{"compound": "K3Ag2Cl5", "space_group": "Imm2", "method": "DFT (r2SCAN)", "electronic contribution to the dielectric constant from r2SCAN": 2.89}
{"compound": "RbCdScSe3", "space_group": "Cmcm", "method": "DFT-PBEsol", "D_calc [g/cm3]": 4.86}
{"compound": "K6HgSe4", "space_group": "P6_3mc", "method": "r²SCAN+rVV10", "cell volume per atom [A^3/atom]": 32.9}
{"compound": "CuBe2BTe4", "space_group": "I-4", "method": "hybrid DFT (HSE06)", "computed band gap [eV]": 1.77}
{"compound": "Li2CdSiTe4", "space_group": "I-42m", "method": "hybrid DFT (HSE06)", "computed band gap [eV]": 2.12}
{"compound": "KPb2Br5", "space_group": "I4/mcm", "method": "r²SCAN+rVV10", "ε_s": 28.6}
{"compound": "Na4Mg4Bi3Sb", "space_group": "Pmc2_1", "method": "hybrid DFT (HSE06)", "computed direct band gap [eV]": 0.73}
{"compound": "scheelite-type NaTcO4", "space_group": "I41/a", "method": "DFT (r2SCAN)", "electronic contribution to the dielectric constant from r2SCAN": 3.15}